formula  system  method  remark  binding energy E_b of the ruthenium 3d5/2 level with respect to the Fermi energy after calibration to one experimental line [eV]  Ru 3d5/2 BE shift from the substrate signal [eV]
ruthenium (0001) bearing a complete H adlayer in the fcc positions  surface Ru atom (bonded to 2 H and 9 Ru; level with the adsorbate-free surface's top heavy atom; one of 2 alike) beside reacted Mo(NMe2)4 (turned into C8H25MoN4 (with H from the slab, on Ru)), adsorbed at a surface density of 0.99 × 10¹⁴ per cm²  PBEsol ΔSCF on r2SCAN+rVV10 geometries  its lab check passed, but had no case like this; other products may be lower  279.68  -0.31